First-principles data

| Compound | Symmetry | Method | Random-phase approximation (RPA) energy referenced to the alternative crystal structure [meV atom⁻¹] |
|---|---|---|---|
| Sc2Ti2O7 | Fd-3m | the RPA on two polymorphs (on r2SCAN's orbitals) | 46 |
| CaSiF6 | Fm-3m, No. 225 | the RPA on two polymorphs (on r2SCAN's orbitals) | 4 |
| NiAs-type AlP | - | the RPA on two polymorphs (on r2SCAN's orbitals) | 313 |